Simulation summary

Sb2Se2Te in R-3m, substitutional As on the Sb site, 1-in-14 replacement / rVV10 / ΔE_sub: 0.39 eV
Ti-V-Pd compound TiV5Pd2 in P-4m2, substitutional Mo on the Ti site, 1-in-4 replacement / HSE06 hybrid DFT / ΔE_sub: 0.84 eV